Within DFT (PBEsol), Sn2Ge3 (tin germanide) [C2] is found to have an electronic density of states near the Fermi level (within about 0.4 eV) of 0.064 states/eV per atom.
Be4Sn4P6BiSb [P1] was studied in HSE06 hybrid DFT, where its enthalpy of formation equals -0.16 eV atom⁻¹.